Computed values

Al7Si4As7 (P3m1) by HSE06 hybrid DFT → calculated minimum direct band gap 1.47 eV, calculated band gap with SOC 1.13 eV